Q: What does rev-vdW-DF2 give for solid C4H9F3Si (SMILES C[Si](C)(C)C(F)(F)F) (molecular crystal, space group P21/m, 2 formula units per primitive cell)?
A: The mean Si-C bond length is 1.889 Å, the shortest intermolecular F-H contact is 2.62 Å, the shortest intermolecular H-H contact is 2.40 Å and the shortest intermolecular C-H contact is 3.08 Å.